We ran HSE06-D3(BJ)//r²SCAN+rVV10 on the etch step (*O)3Si(OCH3) + H2O(g) → (*O)3Si(OH) + CH3OH(g) (H2O replacing OCH3) on α-cristobalite SiO$_2$(101) with 4.9 OCH$_3$ per nm² (1.63 nm² slab model) and found that its calculated gap of the thin slab with its surface states (before the step) is 6.95 eV, its highest occupied level of the slab (before the step, relative to vacuum) is -7.59 eV, its lowest unoccupied level of the slab (before the step, relative to vacuum) is -0.64 eV, its calculated gap of the thin slab with its surface states (at the transition state) is 6.80 eV, its calculated gap of the thin slab with its surface states (after the step, with any gaseous product gone) is 7.01 eV and its highest occupied level of the slab (after the step, with any gaseous product gone, relative to vacuum) is -7.69 eV. We ran r²SCAN+rVV10 on rev-vdW-DF2 geometries on an ordered monolayer of the amine C4H11N (R-NH2 → RNH2*, R = butyl) on clean MgO(100) (areal density 4.55 nm⁻², 2-molecule supercell) (remark: not checked against measurements) and found that its reaction energy per molecule (from the uncoated surface and the gas, negative if favourable) is -0.95 eV. When the gas-phase protolysis Ti(N(CH3)2)3Cp + HI → Ti(N(CH3)2)3I + CpH is calculated with ωB97M-V//ωB97X-D3(BJ), the Eckart tunneling factor at the highest transition state (100 °C) is 1, the Eckart tunneling factor at the highest transition state (200 °C) is 1, the Eckart tunneling factor at the highest transition state (300 °C) is 1 and the Eckart tunneling factor at the highest transition state (400 °C) is 1. We ran HSE06 on r²SCAN geometries on an O atom (bonded to 3 Ga; 2.75 Å from the defect) at interstitial H (charge +1; as a hydroxyl; nearest metals Ga at 2.4 Å, Ga at 2.4 Å, Ga at 2.6 Å, Ga at 2.7 Å and Ga at 3.4 Å) in Ga$_2$O$_3$ in the amorphous phase (remark: such values missed their lab check; a learned potential made the glass) and found that its quadrupole coupling C_Q of ¹⁷O is 6.42 MHz. When the Ge$_{C}$–Mg$_{C}$ complex in carbon [Fd$\bar{3}$m, No. 227] (charge +1, spin 1/2, about Cs symmetry, nucleus: C with 4 C at 1.52 to 1.55 Å, 2.31 Å from the atom with the most spin, mean of 2 alike) is calculated with r²SCAN on HSE06 geometries (remark: in a test radical the isotropic part was over 25% off the all-electron value), the isotropic ¹³C hyperfine coupling a is 18.0 MHz and the axial ¹³C hyperfine coupling b (A∥ = a + 2b) is 4.87 MHz. We ran r²SCAN on an O atom (bonded to 3 In at 2.03 to 2.10 Å) in amorphous indium-zinc oxide (1:3 In:Zn) (no defects, quench #7) (remark: such values missed their lab check; a learned potential made the glass) and found that its quadrupole coupling C_Q of ¹⁷O is 3.87 MHz and its field-gradient asymmetry η is 0.36. We ran HSE06 + one-dimensional multiphonon theory on Co$_{Ti}$ in tetragonal strontium titanium oxide (total spin moment of 4 μB in the -1 charge state and 3 μB in the -2 charge state) (remark: a real capture probably passes through an excited state; depends on the cell's size; may include a distortion of the host itself; from an extrapolated curve; other routes probably dominate; such values missed their lab check badly, and real capture can be far faster) and found that its direct multiphonon capture cross-section at 300 K (hole capture at charge -2) is 2.9e-16 cm², its direct multiphonon capture cross-section at 150 K (hole capture at charge -2) is 3.1e-16 cm², its direct multiphonon capture cross-section at 450 K (hole capture at charge -2) is 4e-16 cm², its direct multiphonon capture coefficient at 300 K (hole capture at charge -2) is 1.9e-09 cm³/s and its activation energy of the capture cross-section near 300 K (hole capture at charge -2) is 0.01 eV. When an N atom (in a molecule with no bond to the surface; bonded to H and 2 C) of intact adsorbed pyrrole on bare Cu(111) surface (θ = 1.14 nm⁻²) is calculated with r²SCAN ΔSCF on r²SCAN+rVV10 geometries (remark: not checked against measurements; a charge-transfer final state, so the main line may lie higher), the core-level N 1s binding-energy shift (relative to N bonded to H and 2 C in gaseous pyrrole, after adding the adsorbate-free surface's work function) is -0.82 eV and the final-state (screening) part of the N 1s shift (relative to N bonded to H and 2 C in gaseous pyrrole, after adding the adsorbate-free surface's work function) is -2.62 eV. When a ferroelectric o-phase (Pca21) ZrO$_2$ (001) layer between two grounded Ti-terminated TiN (111) contacts (8 cation planes thick, rock-salt TiN strained to fit the film, abrupt single-domain model, polarization counted from cubic fluorite, with 1/2 N added for each outermost cation at its top interface, polarized toward the top interface) is calculated with LDA on r²SCAN+rVV10 geometries (remark: not checked against measurements; a band edge is near the Fermi level in r2SCAN+rVV10, so carriers may spill into the film in the reference capacitor; electrons in the film probably pin an interface's barrier in the reference capacitor), the shift of the top interface's electron barrier from the stoichiometric interface's is 0.14 eV. We ran r²SCAN with a full core hole on an O atom (neighbours Zn at 1.98 Å (which has 4 O), In at 2.10 Å (5 O), In at 2.26 Å (5 O), In at 2.28 Å (5 O)) in amorphous In-Ga-Zn oxide (In:Ga:Zn = 5:1:3) (defect-free, quenched sample 5, 1 eV broadening, energy scale calibrated to ZnO's measured peak) (remark: such values missed their lab check; a learned potential made the glass) and found that its onset of the O K-edge absorption (where the cross-section reaches 0.25 Mb) is 531.61 eV, its centroid of the O K-edge absorption (over 528 to 548 eV) is 538.32 eV, its peak energy of the O K-edge absorption (1st of 2 peaks) is 533.6 eV and its peak energy of the O K-edge absorption (2nd of 2 peaks) is 539.1 eV. When (benzene)(1,3-cyclohexadiene)ruthenium adsorbed on bare Ru(0001) (coverage 0.99 per nm², intact) is calculated with r²SCAN+rVV10 (remark: this method missed its lab check; partly dissociated, with a bond stretched by over 18%), the adsorption energy (negative if bound) is -3.21 eV. We ran r²SCAN+rVV10 on a single Zn adatom at a close-packed step on vicinal Ta(110) (remark: this method missed its lab check on barriers; the slab's magnetism may be an artefact) and found that its hopping barrier along the step's foot is 0.272 eV. When the reaction Ni(CH2CHCH2)(Cp)* → Ni(CH2CHCH2)* + (Cp)* on Al/Ni-terminated NiAl(110) precovered with 10.7 H per nm² (lateral cell area: 0.94 nm²) is calculated with harmonic transition-state theory on optB88-vdW//rev-vdW-DF2 (remark: the same calculation in rev-vdW-DF2 missed its lab check on clean surfaces' barriers; a lower path may have been missed; DFT didn't follow the whole path; may be too fast, as any rise to the separated fragments isn't counted), the log10 of the forward rate constant in s⁻¹ (200 °C) is 4.1, the log10 of the forward rate constant in s⁻¹ (300 °C) is 5.6, the log10 of the forward rate constant in s⁻¹ (400 °C) is 6.6 and the log10 of the reaction probability per collision from the gas (300 °C, if the layer doesn't block it) is -5.7. We ran rev-vdW-DF2 on solid C12H24B3N3 (SMILES C1CCN2B(C1)N1CCCCB1N1CCCCB21) (molecular crystal, space group C2/c, 4 formula units per primitive cell, an ordered model of a disordered crystal) (remark: this method missed its lab check on differences between like compounds; this functional's sublimation energies depend on the pseudopotentials) and found that its static sublimation energy (no vibrations) is 124.6 kJ/mol, its sublimation enthalpy at 298 K (estimated as the static energy minus 2RT) is 119.6 kJ/mol, its energy to separate the crystal into unrelaxed molecules is 127.7 kJ/mol and its energy change of a free molecule on relaxing from its shape in the crystal is -3.1 kJ/mol. When AlP (F-43m) with C on 3.12% of the Al sites (7.6×10²⁰ cm⁻³) (periodic array of neutral dopants, at the undoped r2SCAN lattice, no spin-orbit coupling) is calculated with TASK on r²SCAN geometries (remark: not checked against measurements; other states lie between the host-like edges), the calculated change in the band gap on doping (between the host-like band edges) is -0.046 eV. We ran HSE06 on Re$_{Ga}$ in CuAu-I ordered GaInAs$_2$ (total spin moment of 1 μB in the +1 charge state and 0 μB in the 0 charge state) and found that its transition level above valence band (+1/0) is 0.42 eV and its transition level below conduction band (+1/0) is 0.21 eV. When the reaction of PtCl2(CO)2 with HBr to form PtBrCl(CO)2 and HCl in the gas phase is calculated with ωB97M-V//ωB97X-D3(BJ), the Eckart tunneling factor at the highest transition state (100 °C) is 1.3, the Eckart tunneling factor at the highest transition state (200 °C) is 1.2, the Eckart tunneling factor at the highest transition state (300 °C) is 1.1 and the Eckart tunneling factor at the highest transition state (400 °C) is 1.1. When a Ga atom (neighbours O at 1.83, 1.87, 2.00 and 2.11 Å; H at 1.71 Å; nearest metal In at 2.87 Å; 1.71 Å from the defect) at an O vacancy holding one H (charge +1; as H on metal; the missing O was bonded to 3 In and 1 Ga; nearest metals Ga at 1.9 Å, In at 2.2 Å, In at 2.3 Å, In at 2.7 Å and Zn at 3.0 Å) in amorphous phase of In-Ga-Zn-O with 3:1:2 cation stoichiometry is calculated with LAK on r²SCAN geometries (remark: such values missed their lab check; a learned potential made the glass), the quadrupole coupling C_Q of ⁷¹Ga is -21.1 MHz and the field-gradient asymmetry η is 0.62. We ran LDA on Mg/Hf co-substituted AlN in the layered hexagonal phase, kept flat, with cation-site fractions of 16.7% and 16.7%, respectively (in-plane lattice fixed to that of wurtzite (0001) at +3% biaxial strain, one Al$_{32}$Mg$_8$Hf$_8$N$_{48}$ special quasirandom structure) (remark: not checked against measurements) and found that its energy relative to the wurtzite film is 52.8 meV per formula unit. We ran RPBE on substitutional Sb on the Si site at the Si-terminated CoSi$_2$(111)/Ta-terminated WC-type TaN(0001) coincidence interface (Γ = 1/0.86 atoms/nm², 7:12 interface supercell, twisted by 10.9°, TaN lattice strained -2.2% and -2.2%) (remark: not checked against measurements; an idealized interface, with no sites tried inside the TaN) and found that its segregation energy from a substitutional site in bulk CoSi2 (negative if bound) (most stable site) is -0.30 eV. When interstitial H in amorphous In-Ga-Sn-Zn oxide (In:Ga:Sn:Zn = 2:1:1:2) is calculated with DD-PBE0 (remark: a learned potential made the glass; not checked against measurements), the standard deviation over samples of the transition level (+1/-1, between each charge's most stable site, counting only the hydride at -1) is 0.19 eV. When an N DB with three Ga back bonds near the Al$_2$SiO$_5$/(0001) GaN interface (1.0 Å into the GaN from interface 2, the N face, (000-1), of GaN against Al2SiO5, total charge 0, reaction: N-H + H′2 → N-H′ + HH′) is calculated with r²SCAN+rVV10 + transition-state theory with a kT/h prefactor (remark: one path at one site in one model; not checked against measurements), the log10 of the zero-point-corrected forward rate per second (at 125 °C) is -13.6, the log10 of the zero-point-corrected forward rate per second (at 400 °C) is -2.5, the log10 of the zero-point-corrected reverse rate per second (at 125 °C) is -13.6 and the log10 of the zero-point-corrected reverse rate per second (at 400 °C) is -2.5. When a freestanding ZrO$_2$ membrane with (001) faces and 6 cation layers, derived from the monoclinic P21/c polymorph (1 Ti_Zr in a bare 2×1 cell of 54 Å², dopants in the first cation layer) is calculated with PBEsol on r²SCAN+rVV10 geometries (remark: the same calculation in r2SCAN+rVV10 missed its lab check), the segregation energy from the film's middle (negative if favorable) is -0.839 eV per Ti. When P4̅m2 InAlP$_2$ with C at 6.8×10²⁰ cm⁻³ on 3.12% of P sites (neutral dopants arranged periodically in an ordered alloy, fixed undoped r2SCAN cell, without spin-orbit interaction) is calculated with HSE06 on r²SCAN geometries (remark: this method missed its lab check), the optical effective mass along c (undoped host with as many holes in rigid bands) is 0.710 m_e and the optical effective mass perpendicular to c (undoped host with as many holes in rigid bands) is 0.606 m_e. When the reaction SiF* → F* + Si* on Si-terminated tetragonal WSi2(112) precovered with 4.8 Cl per nm² (lateral cell area: 1.24 nm²) is calculated with harmonic transition-state theory on RPBE//rev-vdW-DF2, the log10 of the forward rate constant in s⁻¹ (200 °C) is -4.0, the log10 of the forward rate constant in s⁻¹ (300 °C) is -1.1 and the log10 of the forward rate constant in s⁻¹ (400 °C) is 0.9. When the reaction La-O + HBr → La-Br + H-O of one molecule with one La-O bond in La$_2$O$_3$ glass (reacting bond 2.36 Å, picked for a low product, attacked La CN(O) = 6, leaving O CN(La) = 3, angles to the bond 105°/114°, in the product) is calculated with r²SCAN+rVV10 (remark: a learned potential made the glass; other bonds change too; the molecule falls apart with no barrier; the attacked bond doesn't fully break), the Bader charge of the attacked La is 2.07 e, the Bader charge of the leaving O is -1.40 e, the Bader charge of the molecule's Br is -0.78 e and the Bader charge of the transferred H is 0.60 e. When La$_{Sn}$ in rutile stannic oxide (1×10²⁰ cm⁻³ of defects in the -1 charge state, neglecting phonon-carrier scattering) is calculated with r²SCAN + T-matrix and Boltzmann transport (remark: this method missed its lab check on dopants that give free carriers), the mean phonon-defect scattering rate from the mass change alone (1.5 THz) is 0.027 ns⁻¹, the mean phonon-defect scattering rate from the mass change alone (2 THz) is 0.11 ns⁻¹, the mean phonon-defect scattering rate from the mass change alone (3 THz) is 1.3 ns⁻¹, the mean phonon-defect scattering rate from the mass change alone (4 THz) is 3.3 ns⁻¹, the mean phonon-defect scattering rate from the mass change alone (6 THz) is 3.1 ns⁻¹ and the mean phonon-defect scattering rate from the mass change alone (8 THz) is 2.1 ns⁻¹. We ran TASK on r²SCAN geometries on heavily doped AlAs (F-43m) with 1.56% substitution of Al by Si ([Si] = 3.4×10²⁰ cm⁻³) (regularly spaced neutral dopants, constrained to the pristine r2SCAN cell, no SO coupling) (remark: the same calculation in HSE06 missed its lab check) and found that its calculated change in the band gap (undoped host with as many electrons in jellium) is -0.028 eV, its optical effective mass (undoped host with as many electrons in jellium) is 0.358 m_e and its unscreened plasma energy (undoped host with as many electrons in jellium) is 1.15 eV. When an O atom (bonded to 2 Ga and 2 Zn; 3.53 Å from the defect) at interstitial H (charge -1; as a hydroxyl; nearest metals Ga at 2.4 Å, Zn at 2.5 Å, In at 2.6 Å, Zn at 2.8 Å and Zn at 2.8 Å) in amorphous phase of In-Ga-Zn-O with 1:3:2 cation stoichiometry is calculated with r²SCAN (remark: such values missed their lab check; a learned potential made the glass; metals trap two of the electrons, and in HSE06 such forms are almost never as stable as charge +1), the quadrupole coupling C_Q of ¹⁷O is 2.81 MHz and the field-gradient asymmetry η is 0.03. When adsorbed RuH(PF$_3$)$_2$ on the mixed Ru/Si-terminated (110) surface of CsCl-type RuSi with a precoverage of 12.3 Si atoms per nm² (lateral cell area: 0.97 nm²) is calculated with rev-vdW-DF2 (remark: the surface itself rearranges), the shortest bond from adsorbate Ru to surface Si is 2.40 Å, the shortest bond from adsorbate Ru to surface Ru is 3.13 Å, the shortest bond from adsorbate H to surface Si is 1.90 Å, the longest Ru-P bond length within the adsorbate is 2.21 Å, the longest F-P bond length within the adsorbate is 1.59 Å and the Ru-H bond length within the adsorbate is 1.70 Å. When Pt at the Cu(111)/TaN(0001) coincidence interface with N-terminated WC-type TaN (Γ = 1/0.66 atoms/nm², 4:3 interface supercell, twisted by 30°, TaN lattice strained -0.6% and -0.6%) is calculated with PBEsol (remark: not checked against measurements; an idealized interface, with no sites tried inside the TaN), the segregation energy from a substitutional site in bulk Cu (negative if bound) (most stable site) is -0.02 eV. We ran RPBE on rescaled rev-vdW-DF2 geometries on As substituting for one Ti atom 4.2 Å beneath the Si-terminated (021) surface of C49-TiSi$_2$ (setting with a < c < b) (remark: the same calculation in rev-vdW-DF2 missed its lab check on pure metals; the real surface would probably be partly covered by its own adatoms) and found that its substitution energy (As taken from gaseous AsH3 minus 3/2 H2, Ti returned to solid Ti) is 4.15 eV.